Calculated properties

| formula | symmetry | case | theory | result |
|---|---|---|---|---|
| InGaNSb | R3m | -0.8% uniaxial strain along [0001] | GGA-PBEsol | N(E) within ~0.2 eV of EF 0.227 states/eV per atom; uniaxial tensile stress (negative in compression) -0.825 GPa |
| VHfTaS6 | P3m1 | +2% uniaxial strain along [1-100], other dimensions held | GGA-PBE | N(E) within ~0.2 eV of EF 0.350 states/eV per atom; spin polarization around the Fermi energy 43.95 %; maximum local spin moment 1.441 μB |
| monoclinic PtCu2 intermetallic | C2/m | - | GGA-PBE | N(E) within ~0.2 eV of EF 0.448 states/eV per atom |
| monoclinic NiZnGa4 intermetallic | C2/m | (001)-plane biaxial strain: -0.75% | GGA-PBEsol | N(E) within ~0.2 eV of EF 0.315 states/eV per atom; mean biaxial stress (tension positive) -1.116 GPa |
| trigonal Au2Cu2In intermetallic | P3m1 | - | GGA-PBEsol | N(E) within ~0.2 eV of EF 0.292 states/eV per atom |
| cubic Hf3ZrN4 (hafnium zirconium nitride) | Pm-3m | - | AM05 | N(E) within ~0.2 eV of EF 0.321 states/eV per atom |
| orthorhombic Co2PtSi6 (cobalt platinum silicide) | Immm | lattice fixed to that of Co2NiSi6 | GGA-PBE | N(E) within ~0.2 eV of EF 0.244 states/eV per atom |
| monoclinic AuIn4 intermetallic | C2/m | uniaxial [010] strain of +1.6% | r2SCAN+rVV10 | N(E) within ~0.2 eV of EF 0.383 states/eV per atom |